First-principles data

dielectric-dependent range-separated hybrid r²SCAN gives interstitial C inside the layer in free-standing monolayer 2H-WS2 (remark: the same atoms are lower as another defect; a charge between them is left out, and may be lower; an unsure charge correction; such values missed their lab check) an ε(0/2−) − Ev of 3.07 eV, an Ec − ε(0/2−) of -0.14 eV and an absolute (0/-2) transition level (vacuum level = 0) of -3.36 eV.

DFT-HSE06 gives interstitial C in zinc-blende ZnSe in F-43m (remark: a lower state may be missing; the host's gap may be too narrow; this method missed its lab check) an ε(2+/+) − Ev of 0.46 eV, an Ec − ε(2+/+) of 1.96 eV, an ε(+/0) − Ev of 0.98 eV, an Ec − ε(+/0) of 1.44 eV, an ε(0/−) − Ev of 1.93 eV and an Ec − ε(0/−) of 0.49 eV.

DFT-r2SCAN predicts that interstitial H in zinc-blende GaAs in F-43m (in its lowest form at each charge) has an ε(+/−) − Ev of 0.70 eV, a pressure coefficient of the energy separation from the VBM up to the (+1/-1) level of -31 meV/GPa and a pressure coefficient of the (+1/-1) transition level relative to the conduction band, as depth below the CBM of 142 meV/GPa.

DFT-r2SCAN gives a substitutional nickel dopant in Ge (total spin moment of 1 μB in the -1 charge state and 2 μB in the -2 charge state) (remark: the spin is unsure; this method missed its lab check) an ε(−/2−) − Ev of 0.36 eV and an Ec − ε(−/2−) of 0.09 eV. In experiments on Ge (Fd-3m), the defect level above the valence band is 0.22 eV (for Ni, double acceptor, first ionization level) and the defect level below the conduction band is 0.3 eV (for Ni, double acceptor, doubly charged A2-, resistivity).

HISS predicts that mercury substituting for hafnium in baddeleyite-type HfO2 (total spin moment of 0 μB in the +2 charge state and 1 μB in the +1 charge state) (remark: this method missed its lab check) has an ε(2+/+) − Ev of 1.33 eV and an Ec − ε(2+/+) of 5.25 eV.

DFT-r2SCAN gives the boron–vacancy complex (B_Si–V_Ge) in zinc-blende Si0.5Ge0.5 in F-43m (ordered alloy, total magnetic moment 1 μB for q = 0 and 0 μB for q = -1) (remark: the same atoms are lower as another defect; the spin is unsure; this method missed its lab check) an ε(0/−) − Ev of 0.27 eV and an Ec − ε(0/−) of 0.50 eV.

DFT-r2SCAN gives the fluorine–hydrogen complex (F_O–H_i) in quartz (SiO2) in P3221 (most stable configuration of each charge state) (remark: the pair may not be bound; not checked against measurements) an ε(2+/0) − Ev of 2.08 eV, a pressure coefficient of the energy separation from the VBM up to the (+2/0) level of 101 meV/GPa and a pressure coefficient of the (+2/0) transition level relative to the conduction band, as depth below the CBM of -8 meV/GPa.

DFT-r2SCAN gives silicon substituting for zirconium in monoclinic ZrO2 (spin magnetic moments of 1 and 0 μB in charge states +1 and 0, respectively, metastable in charge state 0) (remark: it has rearranged away from the named sites; this method missed its lab check) an ε(+/0) − Ev of 0.36 eV and an Ec − ε(+/0) of 3.80 eV.

r²SCAN with HSE06 band edges + a polaron self-interaction correction predicts that a molybdenum interstitial defect in InN (remark: an unsure finite-size correction; a lower state may be missing; the guest may have taken a host atom's site; less sure for a partly filled d or f shell; this method missed its lab check) has an ε(6+/5+) − Ev of 0.25 eV and an Ec − ε(6+/5+) of 0.43 eV.

DFT-r2SCAN gives the vacancy–lithium complex (V_Si–Li_i) in Si (total spin moment of 2 μB in the -1 charge state and 1 μB in the -2 charge state) (remark: the spin is unsure; one charge would lose its carrier to a band; this method missed its lab check) an ε(−/2−) − Ev of 0.79 eV and an Ec − ε(−/2−) of -0.02 eV.

HSE06 + a hydrogenic model with r²SCAN's band mass predicts that a gold interstitial defect in alpha-SnO in P4/nmm (remark: an unsure finite-size correction; a lower state may be missing; spin-orbit coupling matters here, and is left out; less sure for a partly filled d or f shell; this method missed its lab check) has an ε(+/0) − Ev of 0.33 eV and an Ec − ε(+/0) of 0.01 eV.

r²SCAN+rVV10 gives an adatom of Sb on free-standing monolayer 2H-MoTe2 (remark: such values missed their lab check) an ε(+/0) − Ev of 0.20 eV, an Ec − ε(+/0) of 0.97 eV, an absolute (+1/0) transition level (vacuum level = 0) of -4.87 eV, an ε(0/−) − Ev of 1.21 eV, an Ec − ε(0/−) of -0.04 eV and an absolute (0/-1) transition level (vacuum level = 0) of -3.86 eV.